* amorphous Ga2O3, O atom (bonded to 3 Ga; 3.03 Å from the defect) at interstitial H (charge -1; as a hydroxyl; nearest metals Ga at 2.4 Å, Ga at 2.4 Å, Ga at 2.9 Å, Ga at 3.3 Å and Ga at 3.4 Å): LAK on r²SCAN geometries (remark: such values missed their lab check; a learned potential made the glass; metals trap two of the electrons; includes a lasting rearrangement of the glass) C_Q (e²qQ/h) of ¹⁷O 5.72 MHz
* hydroxylated (0001) slab of hexagonal La₂O₃ bearing 10.0 OH per square nanometer of surface, reaction O-H* + O-La(C5H5)2* → (O)2La(C5H5)* + CpH (later ligand exchange; following O-H* + LaCp3 → O-La(C5H5)2* + CpH; the grafted La is bonded to one O and two OH of the surface), A = 1.20 nm² per surface cell: transition-state theory on HSE06-D3(BJ)//r²SCAN+rVV10 (remark: r2SCAN+rVV10 missed its lab check on barriers; the products lie above the transition state) decadic logarithm of the kinetic constant for passing over the barrier, k in s⁻¹, at 100 °C -1.7, decadic logarithm of the kinetic constant for passing over the barrier, k in s⁻¹, at 200 °C 1.3, decadic logarithm of the kinetic constant for passing over the barrier, k in s⁻¹, at 300 °C 3.3, decadic logarithm of the kinetic constant for passing over the barrier, k in s⁻¹, at 400 °C 4.7
* monoclinic hafnium oxide, C–Sc defect pair (C(O)–Sc(Hf)), charge +1, spin 1, on the O site with 3 Hf at a mean 2.08 Å, about C1 symmetry, nucleus: Hf with 7 O at 2.03 to 2.32 Å, 3.16 Å from the atom with the most spin: HSE06 (remark: the ground state is unsure) net spin within the atom's Voronoi cell 0.020 electrons, s-orbital spin population in the atom's PAW sphere 0.001 electrons, site-projected net spin of p character (PAW sphere) 0.001 electrons, d-projected spin magnetization within the atom's PAW sphere 0.016 electrons
* gas-phase oxidative addition Rh(C2H4)Cp + HBr → RhH(C2H4)CpBr: ωB97X-D3(BJ) Hirshfeld charge of Rh in the first reactant 0.31 e, R_Br–H (reacting bond in reactant 2) 1.42 angstrom, Br-H Mayer BO (reacting bond, reactant 2) 0.99, bromine partial charge in reactant 2 (Hirshfeld scheme) -0.10 e